First-principles data

crystal; system; method; remark; segregation energy from its most stable site in bulk Cu (negative if bound) (most stable site) [eV]
phosphorus-containing Σ = 3 (111)[11̄0] symmetrical tilt (coherent twin) boundary in face-centred cubic Cu; 1.51 solutes per nm² of boundary; RPBE; "the same calculation in r2SCAN missed its lab check; the solute's site lies off the boundary plane"; -0.02